Simulation summary

At the r²SCAN level, Th2ScB6C3 [P6/mmm] shows a spectral bandwidth of optical hyperbolicity of 0.00 eV, a C* of 6, a L* of 70, a red–green coordinate a* of -3, a yellowness (b*) of 6 and a smallest eigenvalue of the plasma frequency tensor of 4.29 eV. According to r²SCAN, CuGa$_{8}$Pt$_{3}$ [Pm$\bar{3}$m] has a spectral bandwidth of optical hyperbolicity of 0.00 eV, a C* of 22, a L* of 84, a red–green coordinate a* of 6, a yellowness (b*) of 21 and a smallest eigenvalue of the plasma frequency tensor of 7.38 eV. At the r²SCAN level, AlO$_{4}$Re [C2/m] shows a spectral bandwidth of optical hyperbolicity of 0.25 eV, a C* of 20, a L* of 48, a red–green coordinate a* of 17, a yellowness (b*) of -10 and a solar absorptance α$_{s}$ (flat surface) of 76 %. According to r²SCAN, Pt2Ge [Fm-3m] has a spectral bandwidth of optical hyperbolicity of 0.00 eV, a C* of 11, a L* of 81, a red–green coordinate a* of -5, a yellowness (b*) of 10 and a smallest eigenvalue of the plasma frequency tensor of 6.31 eV. According to r²SCAN, AlPtZr [Pnma] has a spectral bandwidth of optical hyperbolicity of 0.00 eV, a C* of 5, a L* of 75, a red–green coordinate a* of 1, a yellowness (b*) of 5 and a smallest eigenvalue of the plasma frequency tensor of 2.75 eV. At the r2SCAN+rVV10 level, Nb$_{2}$Se [P4/nmm] shows a spectral bandwidth of optical hyperbolicity of 0.00 eV, a C* of 5, a L* of 76, a red–green coordinate a* of 1, a yellowness (b*) of 5 and a smallest eigenvalue of the plasma frequency tensor of 2.05 eV. According to r2SCAN+rVV10, Hf$_{9}$Li$_{2}$Mg$_{4}$N$_{14}$ [R$\bar{3}$m] has a spectral bandwidth of optical hyperbolicity of 0.00 eV, a C* of 24, a L* of 65, a red–green coordinate a* of 8, a yellowness (b*) of 23 and a smallest eigenvalue of the plasma frequency tensor of 0.05 eV. According to r²SCAN, HfTaCN [P4/mmm] has a spectral bandwidth of optical hyperbolicity of 0.00 eV, a C* of 36, a L* of 90, a red–green coordinate a* of -3, a yellowness (b*) of 36 and a smallest eigenvalue of the plasma frequency tensor of 8.07 eV. At the r2SCAN+rVV10 level, CsSn$_{5}$ [P6/mmm] shows a spectral bandwidth of optical hyperbolicity of 2.15 eV, a C* of 2, a L* of 85, a red–green coordinate a* of 2, a yellowness (b*) of 1 and a smallest eigenvalue of the plasma frequency tensor of 1.92 eV. At the r2SCAN+rVV10 level, zirconium monotelluride [P6$_{3}$/mmc] shows a spectral bandwidth of optical hyperbolicity of 0.00 eV, a C* of 2, a L* of 71, a red–green coordinate a* of 1, a yellowness (b*) of 0.00 and a smallest eigenvalue of the plasma frequency tensor of 1.95 eV. At the r²SCAN level, C15 CaAl2 [Fd-3m] shows a spectral bandwidth of optical hyperbolicity of 0.00 eV, a C* of 12, a L* of 77, a red–green coordinate a* of 8, a yellowness (b*) of -9 and a smallest eigenvalue of the plasma frequency tensor of 6.01 eV. At the r²SCAN level, NiCu3Be4 [Im-3m] shows a spectral bandwidth of optical hyperbolicity of 0.00 eV, a C* of 9, a L* of 87, a red–green coordinate a* of 6, a yellowness (b*) of 7 and a smallest eigenvalue of the plasma frequency tensor of 8.36 eV. At the r2SCAN+rVV10 level, Zn2Te [Fm-3m] shows a spectral bandwidth of optical hyperbolicity of 0.00 eV, a C* of 7, a L* of 89, a red–green coordinate a* of -6, a yellowness (b*) of 4 and a smallest eigenvalue of the plasma frequency tensor of 5.08 eV. At the r²SCAN level, PtSi$_{2}$ [Fm$\bar{3}$m] shows a spectral bandwidth of optical hyperbolicity of 0.00 eV, a C* of 6, a L* of 65, a red–green coordinate a* of -1, a yellowness (b*) of -6 and a smallest eigenvalue of the plasma frequency tensor of 5.09 eV. At the r²SCAN level, AlCY [Cmcm] shows a spectral bandwidth of optical hyperbolicity of 0.00 eV, a C* of 6, a L* of 73, a red–green coordinate a* of -5, a yellowness (b*) of 3 and a smallest eigenvalue of the plasma frequency tensor of 2.31 eV. According to r2SCAN+rVV10, Ti5MoAu2 [P-4m2] has a spectral bandwidth of optical hyperbolicity of 0.00 eV, a C* of 6, a L* of 83, a red–green coordinate a* of -1, a yellowness (b*) of 6 and a smallest eigenvalue of the plasma frequency tensor of 2.30 eV. At the r²SCAN level, Mg2AgIn [Fm-3m] shows a spectral bandwidth of optical hyperbolicity of 0.00 eV, a L* of 91 and a smallest eigenvalue of the plasma frequency tensor of 7.48 eV. According to r²SCAN, FeB-type PtY has a spectral bandwidth of optical hyperbolicity of 0.00 eV, a C* of 6, a L* of 71, a red–green coordinate a* of 1, a yellowness (b*) of -6 and a smallest eigenvalue of the plasma frequency tensor of 3.13 eV. According to r²SCAN, B$_{4}$CaMg [P6/mmm] has a spectral bandwidth of optical hyperbolicity of 0.00 eV, a C* of 16, a L* of 67, a red–green coordinate a* of 14, a yellowness (b*) of 7 and a smallest eigenvalue of the plasma frequency tensor of 2.99 eV. According to r²SCAN, In$_{4}$LiPd$_{6}$Zn [P$\bar{3}$m1] has a spectral bandwidth of optical hyperbolicity of 0.00 eV, a C* of 27, a L* of 79, a red–green coordinate a* of 12, a yellowness (b*) of 24 and a smallest eigenvalue of the plasma frequency tensor of 7.04 eV. According to r²SCAN, Al$_{3}$Pd$_{4}$Si [R3] has a spectral bandwidth of optical hyperbolicity of 0.00 eV, a C* of 3, a L* of 77, a red–green coordinate a* of -2, a yellowness (b*) of 3 and a smallest eigenvalue of the plasma frequency tensor of 4.52 eV. According to r²SCAN, Mg$_{5}$Pd$_{8}$Pt$_{11}$ [P4/mmm] has a spectral bandwidth of optical hyperbolicity of 0.00 eV, a C* of 4, a L* of 84, a red–green coordinate a* of 2, a yellowness (b*) of 3 and a smallest eigenvalue of the plasma frequency tensor of 2.44 eV. According to r²SCAN, NaPd$_{3}$SiSn [Imm2] has a spectral bandwidth of optical hyperbolicity of 0.00 eV, a C* of 4, a L* of 75, a red–green coordinate a* of 2, a yellowness (b*) of 4 and a smallest eigenvalue of the plasma frequency tensor of 2.63 eV. At the r2SCAN+rVV10 level, Bi$_{2}$KNa [P2$_{1}$/c] shows a spectral bandwidth of optical hyperbolicity of 0.00 eV, a C* of 6, a L* of 71, a red–green coordinate a* of 0.00, a yellowness (b*) of 6 and a solar absorptance α$_{s}$ (flat surface) of 60 %.